When amorphous In-Ta oxide (In:Ta = 5:1) is calculated with DD-PBE0 (remark: a learned potential made the glass; not checked against measurements), the ε_∞ is 4.11.